First-principles data

K4H2ClBr (space group P2/m), at 8 GPa | GW (G0W0 from r²SCAN) | calculated VBM–CBM gap: 7.31 eV
potassium rubidium aluminum sulfide (KRbAl₂S₄) (space group Pm, no. 6) | HSE | calculated VBM–CBM gap: 4.17 eV
PtCo₃GeSi₃ (space group R3, no. 146), lattice fixed to that of Co₃NiGeSi₃ | HSE | calculated VBM–CBM gap: 0.00 eV
lithium barium phosphide (LiBaP) (space group P4/nmm, no. 129) | HSE | calculated VBM–CBM gap: 0.86 eV
La-Ru compound LaRu (space group Pm-3m, no. 221) | r²SCAN | calculated VBM–CBM gap: 0.00 eV
Ir2CoAl3 (space group P4/mmm) | HSE | calculated VBM–CBM gap: 0.00 eV
Ru-In compound RuIn₃ (space group P4₂/mnm, no. 136), (110) in-plane biaxial strain of +2.4%, no out-of-plane cell relaxation | HSE | calculated VBM–CBM gap: 0.58 eV
caesium dichlorobromide (CsBrCl₂) (space group R-3m, no. 166) | evGW0@r²SCAN | calculated VBM–CBM gap: 5.63 eV